First-principles data

compound  space group  case  functional  remark  result
Hf4CuZn3  P4/mmm  neutral Hf-on-Cu antisite, 32-atom cell  GGA-PBEsol  -  density of states within about 0.4 eV of the Fermi level 0.752 states/eV per atom
tetragonal AgPdZr  I4mm  (110) surface, 12.3 Å thick  rev-vdW-DF2  -  density of states within about 0.2 eV of the Fermi level 0.635 states/eV per atom
trigonal InSiTe3  P-31m  aluminum atom occupying a tellurium lattice site (AlTe), 1 out of 18  r2SCAN+rVV10  doubtful  substitution energy 2.0 eV
tetragonal SnRh5YP2  P4/mmm  neutral antisite rhodium on the tin sublattice (RhSn), 36-atom host supercell  r2SCAN+rVV10  -  density of states within about 0.4 eV of the Fermi level 0.602 states/eV per atom
orthorhombic Mo3Ti  Cmmm  (100) surface, 9.4 Å thick  EAM (force field)  -  surface energy 2.2 J/m²
Be3Zn3SiGe5As12  C2  -  GGA-PBEsol  -  volume 21 Å³ per atom
CaHfO3  R-3  (11-20) surface, 11.0 Å film  HSE  -  calculated smallest direct gap 5.311 eV
hexagonal MnCoGe  P63/mmc  Pd substituting for Co, 1 in 12  r²SCAN  -  density of states within about 0.4 eV of the Fermi level 0.445 states/eV per atom; spin polarisation near the Fermi level -13.83 %; net spin moment of the cell 51.79 μB; largest spin moment on one atom 3.714 μB
trigonal TiLi2N2  P-3m1  neutral titanium-site vacancy (VTi), 45-atom cell, chemical potentials of the pure elements  GGA-PBEsol  doubtful  formation energy 10.8 eV
rhombohedral TiHfN2  R-3m  (11-20) surface, 9.3 Å thick  HSE  -  density of states within about 0.2 eV of the Fermi level 0.311 states/eV per atom
V8CdIr7  C2/m  far pair  GGA-PBEsol  doubtful: the cell, or its vacuum, may be too small for this result  interaction energy of the pair (negative for attraction) 0.265 eV
cubic Au7Ca  Fm-3m  neutral gold-site vacancy (VAu) (next to 12 Au), 32-atom host supercell  HISS  -  density of states within about 0.4 eV of the Fermi level 0.278 states/eV per atom
orthorhombic VMgO3  Cmcm  sodium atom occupying a magnesium lattice site (Na_Mg), 1 out of 6  mBEEF  doubtful: it includes the strain energy of another functional's geometry  substitution energy 2.2 eV
Hg2ZnSeTe2  P3m1  neutral Se vacancy, 24-atom cell  HISS  -  calculated widest gap near the Fermi level 0.940 eV; calculated gap between filled and empty levels 0.940 eV
monoclinic RbCsO2Cl  Cm  (010) surface, 9.7 Å thick  HSE  doubtful  calculated smallest direct gap 0.318 eV
monoclinic Zn8Pd4Y  C2/m  neutral zinc-site vacancy (VZn) (site 2 of 4), 26-atom cell, chemical potentials of the pure elements  GGA-PBEsol  -  formation energy 1.1 eV